First-principles data

Within ωB97M-V//r²SCAN+rVV10, the reaction C-H* + RuO4 → C-(RuO4·H)* on methylated a-SiO2 (SiOCH model) with 2.8 Si-CH3 and 1.4 OH per nm² (surface cell area 1.45 nm²) (remark: r2SCAN+rVV10 missed its lab check on barriers; its electronic state is in doubt; one patch of a glass that a learned potential made; the slab may have a lower form) is found to have a transition-state level, with the zero of energy at the separated reactants of 0.79 eV.